DFT results

When Na2InAlS4 [I-4, no. 82] is calculated with LDA+SOC, the electron effective mass is 0.29 electron masses.

We ran DFT (r2SCAN) on Co2PtNi [Amm2, no. 38] and found that its largest spin moment on one atom is 2.051 μB.

When Na2AuBi [Cmcm, no. 63] is calculated with DFT-PBEsol, the bulk modulus is 27 GPa.

When Tl2MnF4 [I4/mmm, no. 139] is calculated with WC, the lowest optical phonon at the zone centre (negative if imaginary) is -29.95 cm⁻¹.

When C3H5N9 [P-1, no. 2] (+2% biaxial strain in the (001) plane, other dimensions held) is calculated with HISS, the calculated band gap is 5.27 eV.

We ran rMS-RPBEl on Mg12Zn2In3Ga [P-6, no. 174] (+3% biaxial strain in the (10-10) plane, other dimensions held) and found that its density of states within about 0.4 eV of the Fermi level is 0.402 states/eV per atom.

We ran SCAN on L12 Pt3Ag [Pm-3m] (+1% uniaxial strain along [110]) and found that its mean Fermi velocity is 4.189 10⁵ m/s.

We ran hybrid DFT (HSE06) on PuS [Pm-3m, no. 221] and found that its magnetic moment is 3.00 μB per atom.